Calculated properties

Q: What does r²SCAN+rVV10 give for Mg2HfSn2Se8 (C2/m)?
A: The mass density is 5.64 g/cm^3, the energy relative to competing phases is 37 meV per atom and the cohesive energy is 3.97 eV/atom.

Task: estimate the r²SCAN+rVV10 result for the (331) surface plane of half-Heusler ScNiSb (no spin) (remark: may be polar).
Answer: surface energy 1.9 J/m²